[DFT (PBEsol)] 180° domain wall on (10-10) in R3c LiTaO3, the X wall, at +1% biaxial strain across the polar axis: 2ξ (tanh wall profile) = 2.3 Å
[DFT (PBEsol)] 180° domain wall on the (100) plane in tetragonal KNbO3, at -3% biaxial strain across the polar axis (remark: the same calculation in r2SCAN+rVV10 missed its lab check): 2ξ (tanh wall profile) = 2.0 Å
[r2SCAN meta-GGA] 180° domain wall on the (100) plane in tetragonal PbTiO3, at -1% biaxial strain across the polar axis (remark: the same calculation in r2SCAN+rVV10 missed its lab check): 2ξ (tanh wall profile) = 2.1 Å
[r²SCAN+rVV10] 180° domain wall on (10-10) in R3c LiNbO3, the X wall, at -3% biaxial strain across the polar axis: 2ξ (tanh wall profile) = 1.8 Å